Simulation summary

- MoWN₂ [P3m1, No. 156], +0.5% biaxial strain parallel to (0001): vdW-DF-cx density of states within about 0.2 eV of the Fermi energy 0.332 states/eV per atom
- Ga₂SeTe₂ [R3m, No. 160], fixed Sb₂SeTe₂ cell: rev-vdW-DF2 density of states within about 0.2 eV of the Fermi energy 0.564 states/eV per atom
- PdCuAl4 [P4/mmm]: SCAN density of states within about 0.2 eV of the Fermi energy 0.323 states/eV per atom
- CdCePd [P-62m]: DFT (LDA) density of states within about 0.2 eV of the Fermi energy 2.620 states/eV per atom, spin polarisation near the Fermi level 57.36 %, highest spin moment of any atom 0.516 μ_B
- FeZrBa₂O₆ [Fm3̄m, No. 225], under an applied pressure of 6 GPa: DFT-PBE (remark: doubtful) density of states within about 0.2 eV of the Fermi energy 0.381 states/eV per atom, spin polarisation near the Fermi level -99.95 %, highest spin moment of any atom 1.659 μ_B
- Ni₂Co₂GeSi₃ [Pm, No. 6]: DFT-PBE density of states within about 0.2 eV of the Fermi energy 0.375 states/eV per atom
- WNbSe₂Te₂ [P3m1, No. 156], -3% biaxial strain parallel to (0001): PBE+D3(BJ) density of states within about 0.2 eV of the Fermi energy 0.780 states/eV per atom, energy relative to the unstrained structure 23.94 meV per atom, ⟨σ∥⟩ (tension positive) -5.289 GPa
- InBSb2 [R3m]: DFT (LDA) density of states within about 0.2 eV of the Fermi energy 0.208 states/eV per atom, mean Fermi speed 4.739 10⁵ m/s
- HfTa3C4 [C2/m], +2% biaxial strain in the (100) plane, other dimensions held: DFT-PBEsol density of states within about 0.2 eV of the Fermi energy 0.304 states/eV per atom, energy relative to the unstrained structure 20.43 meV per atom, ⟨σ∥⟩ (tension positive) 14.04 GPa
- Ru₂LaRbO₆ [P4/mmm, No. 123]: DFT (LDA) density of states within about 0.2 eV of the Fermi energy 0.728 states/eV per atom, highest spin moment of any atom 0.000 μ_B
- PdNiGe2 [Pmc21]: DFT-r2SCAN density of states within about 0.2 eV of the Fermi energy 0.268 states/eV per atom
- Pb₅InY₂ [I4/mmm, No. 139]: DFT-PBE density of states within about 0.2 eV of the Fermi energy 0.572 states/eV per atom, GH 14.17 GPa, Young's modulus (Voigt–Reuss–Hill average) 38.81 GPa, elastic constant C11 71.97 GPa, elastic constant C12 32.36 GPa, elastic constant C13 44.19 GPa